Computed values

Formula	Theory	Remark	Depth of the deepest binding site below the free-atom energy (positive if bound) [eV]	Transition-state energy for penetration relative to the free atom [eV]	Energy at the most stable site relative to an adatom on the pristine sheet [eV]	Energy at the through-sheet saddle point with respect to an adatom on the defect-free sheet [eV]
one Cd atom on free-standing monolayer 1H-WS2 with two neighbouring empty S columns	HSE06+rVV10 on r²SCAN+rVV10 geometries	the same calculation in r2SCAN+rVV10 missed its lab check	0.89	2.29	-0.67	2.51